When Al9 Ba1 Mn2 [P6/mmm, no. 191] is calculated with r2SCAN, the energy of formation is -0.22 eV/atom.
When C14H10N2 [P21/c, no. 14] is calculated with r²SCAN+rVV10, the field gradient Vzz (N) is -8.10 ×10²¹ V/m², the field gradient's asymmetry (N) is 0.16, the quadrupole coupling size (N) is 4.00 MHz and the highest NQR line (N) is 3.16 MHz.
When Ir1 Mg5 Rh4 [P4/mmm, no. 123] is calculated with r2SCAN, the absorption of a small sphere in water (400 to 700 nm) is 27 μm²/μm³ and the absorption of a small sphere in water (700 to 1350 nm) is 4.4 μm²/μm³.
We ran r²SCAN+rVV10 on Na3HoI6 [C2] and found that its distance to the next valence band is 0.00 eV.
When Cu3 Ge1 Sc3 Si2 [P-62m, no. 189] is calculated with r2SCAN, the interband ε2 (0.5 eV) is 13, the interband ε2 (0.75 eV) is 20, the interband ε2 (1 eV) is 30, the interband ε2 (1.25 eV) is 26, the interband ε2 (1.5 eV) is 24 and the interband ε2 (2 eV) is 20.
When Ca2 O8 Sn2 Ti1 [C2/m, no. 12] is calculated with r2SCAN, the quadrupole coupling size (Ti) is 21.4 MHz, the highest NQR line (Ti) is 4.29 MHz, the field gradient Vzz (Sn) is 6.83 ×10²¹ V/m² and the field gradient's asymmetry (Sn) is 0.04.
When At6 Fr2 Pa1 [Fm-3m, no. 225] is calculated with r²SCAN+rVV10, the nearest neighbours (Pa–At) is 3.12 Å and the nearest neighbours (Fr–At) is 4.31 Å.
We ran r2SCAN on Al3 Ir2 Rh1 [P4/mmm, no. 123] and found that its plasma frequency is 4.05 eV, its rms Fermi velocity is 6.29 ×10⁵ m/s, its resistivity times mean free path is 22.6 ×10⁻¹⁶ Ω m², its lowest plasma frequency is 3.97 eV, its highest plasma frequency is 4.20 eV and its resistivity times mean free path along best axis is 21.7 ×10⁻¹⁶ Ω m².
We ran r2SCAN on Al2 Ga2 Mn3 [C2/m, no. 12] and found that its net moment is 0.00 μB/atom.
When Mg2PdIn5 [Cmcm] is calculated with r2SCAN, the nearest neighbours (Mg–Pd) is 2.75 Å, the nearest neighbours (Pd–In) is 2.79 Å and the nearest neighbours (In–In) is 3.08 Å.
We ran r2SCAN on Ir5 Np1 P2 [Immm, no. 71] and found that its volume is 15.5 Å³/atom.
When Cd1 Cl6 Sr1 Tl2 [R-3, no. 148] is calculated with r²SCAN+rVV10, the energy of formation is -1.76 eV/atom.
When Na2Sr3PaSe6 [C2/m] is calculated with r²SCAN+rVV10, the net moment is 0.08 μB/atom.
We ran r2SCAN on B6 La1 W2 [Immm, no. 71] and found that its calculated band gap is 0.00 eV.
We ran r2SCAN on Fe1 Ni14 Ru1 [Amm2, no. 38] and found that its states at the Fermi level per eV per atom of its element (Fe 3d) is 0.46, its states at the Fermi level per eV per atom of its element (Ni 3d) is 0.99 and its states at the Fermi level per eV per atom of its element (Ru 4d) is 0.84.
When Se1 Y2 [Cmcm, no. 63] is calculated with r²SCAN+rVV10, the elastic constant (C11) is 121 GPa, the elastic constant (C12) is 52.8 GPa, the elastic constant (C13) is 18.5 GPa, the elastic constant (C22) is 121 GPa, the elastic constant (C23) is 29.4 GPa and the elastic constant (C33) is 128 GPa.
We ran r2SCAN on CuF2 [Pbca] and found that its distance to the next valence band of its spin is 0.00 eV.
When Sc2 Sn1 Zn2 [P4/mbm, no. 127] is calculated with r2SCAN, the permittivity at 633 nm (ε1) is -0.29 and the permittivity at 633 nm (ε2) is 23.
When cubic K2TeCl6 [Fm-3m, no. 225] is calculated with HSE06, the calculated band gap is 3.11 eV.
We ran r2SCAN on Au4 La3 Zn4 [Immm, no. 71] and found that its width of hyperbolic range is 0.00 eV and its mean interband ε2 from 800 to 2500 nm is 46.
We ran r2SCAN on Ni1 P1 V1 [P-62m, no. 189] and found that its shear modulus is 107 GPa, its Young's modulus is 267 GPa, its Poisson ratio is 0.25, its density is 6.64 g/cm³, its hydrostatic bulk modulus is 179 GPa and its universal anisotropy index is 0.11.
We ran r2SCAN on In3 Ru1 Y1 [Pm-3m, no. 221] and found that its interband ε2 (0.5 eV) is 34, its interband ε2 (0.75 eV) is 24, its interband ε2 (1 eV) is 18, its interband ε2 (1.25 eV) is 25, its interband ε2 (1.5 eV) is 30 and its interband ε2 (2 eV) is 23.
We ran r2SCAN on C1 Hf6 N5 [C2/m, no. 12] and found that its daylight through a 10 nm film is 65 %, its width of hyperbolic range is 0.00 eV and its mean interband ε2 from 800 to 2500 nm is 43.
When Cl2 F2 Fe1 Rb2 [C2/m, no. 12] is calculated with r²SCAN+U, the nearest neighbours (Fe–F) is 1.91 Å, the nearest neighbours (Fe–Cl) is 2.66 Å and the nearest neighbours (Rb–F) is 2.70 Å.
We ran r2SCAN on La2 Rh3 Sn5 [Ibam, no. 72] (remark: metallic, and in good metals electrons carry most of the heat) and found that its bulk over shear modulus is 2.73, its longitudinal sound speed is 4.22 km/s, its transverse sound speed is 2.09 km/s, its mean sound speed is 2.35 km/s, its Debye temperature is 247 K and its minimum lattice thermal conductivity is 0.58 W/(m K).
We ran r²SCAN+U on Co1 O4 P1 [Pca21, no. 29] and found that its electron mass (along a) is 6.4 m_e, its electron mass (along b) is 11 m_e and its electron mass (along c) is 23 m_e.
When K3 Na1 O8 W2 [C2/c, no. 15] is calculated with r2SCAN, the energy above hull is 4 meV/atom, the cohesive energy is 5.38 eV/atom, the density is 4.42 g/cm³ and the formation energy with spin-orbit coupling is -2.353 eV/atom.
When Bi1 Mn1 Rb1 [P4/nmm, no. 129] is calculated with r2SCAN, the mean field temperature is 691 K, the Curie Weiss temperature is -1020 K, the magnon bandwidth is 75 meV and the slowest magnon speed is 4.6 km/s.
When Na2 Pb3 Te6 U1 [C2/m, no. 12] is calculated with r²SCAN+rVV10, the hole mass (at 20° from a) is 0.39 m_e, the hole mass (at 20° from the normal to the ab plane) is 0.67 m_e and the hole mass (along b) is 0.77 m_e.
When In1 Rh1 Sc1 [Pnma, no. 62] is calculated with r2SCAN, the reflectance (450 nm) is 55 %, the reflectance (550 nm) is 55 %, the reflectance (633 nm) is 56 % and the reflectance (650 nm) is 56 %.
When Bi2 Ca1 Zr1 [R-3m, no. 166] is calculated with r²SCAN+rVV10, the mean Bader charge (Ca) is 1.38 e, the mean Bader charge (Zr) is 1.54 e and the mean Bader charge (Bi) is -1.46 e.
We ran r2SCAN on Ca2 Mn1 Si2 [C2/m, no. 12] and found that its nearest neighbours (Si–Si) is 2.48 Å, its nearest neighbours (Mn–Si) is 2.52 Å and its nearest neighbours (Ca–Si) is 3.05 Å.